compound; space group; case; functional; remark; substitutional energy [eV]
orthorhombic ZrSnS₄; Imma; substitutional P impurity at the S site (next to 1 Sn and 2 Zr), substitution level 1/16; PET-OMat-S (machine-learned potential); -; 2.34
AlB2-type VB₂; P6/mmm; substitutional Mn impurity at the vanadium site, substitution level 1/8; PBE+rVV10L; doubtful: it includes the strain energy of another functional's geometry; 1.67
HfZrGe2O8; I-4; Bi substituting for Ge (site 2 of 2), 1 in 4; PET-OMat-S (machine-learned potential); -; 3.43
ZrMo2; I41/amd; Nb substituting for Zr, under -0.8% of biaxial strain in the (001) plane, 1 in 8; DFT (r2SCAN); -; 0.51
trigonal InAl₂P₃; P3m1; substitutional Zn impurity at the Al site (site 1 of 2), substitution level 1/8; DFT-PBEsol; -; 1.30
TiSTe; -; substitutional Cl impurity at the S site in a sheet, biaxially strained in plane by +3%, doped at 1 in 12; DFT-PBE; doubtful: it includes the strain energy of another functional's geometry; -0.14
ilmenite NiTiO₃; R3̄; substitutional Cr impurity at the Ni site, substitution level 1/8; DFT-PBEsol; not the ground state; -2.28
orthorhombic CaZrS₃; Pnma; substitutional P impurity at the S site (next to 2 Zr), substitution level 1/24; DFT (r2SCAN); doubtful: it includes the strain energy of another functional's geometry; 2.69